Simulation summary

* Ti5Ga4 in P63/mcm: r²SCAN worst-axis ρ_0λ 32.9 ×10⁻¹⁶ Ω m², spin polarization of the current -3 %
* Ta3SiC in Cmcm: r²SCAN worst-axis ρ_0λ 19.2 ×10⁻¹⁶ Ω m²